Computed values

intermediate complex on the reactant side of the transition state for the gas-phase insertion AlF₃ + SiCl₂ → Al(SiCl₂F)F₂, singlet state / ωB97X-D3(BJ) / S_rel (298 K, 1 bar, separated reactants as zero) -153.1 J/(mol K) / length of the extra aluminum-chlorine bond connecting the two reaction partners 2.20 angstrom / Mayer bond order of the additional Al–Cl bond between the two reactants 0.79 / overall charge on the first reactant's atoms by Hirshfeld (stockholder) partitioning -0.13 e
initial complex of Zn(C₂H₅)₂ with AlI₃ on the gas-phase ligand-exchange pathway to Zn(C₂H₅)I + Al(C₂H₅)I₂, singlet state / ωB97X-D3(BJ) / S_rel (298 K, 1 bar, separated reactants as zero) -187.4 J/(mol K) / length of the extra zinc-iodine bond connecting the two reaction partners 3.09 angstrom / Mayer bond order of the additional Zn–I bond between the two reactants 0.17 / length of the extra carbon-aluminum bond connecting the two reaction partners 2.36 angstrom / Mayer bond order of the additional C–Al bond between the two reactants 0.34 / length of the extra hydrogen-aluminum bond connecting the two reaction partners 2.07 angstrom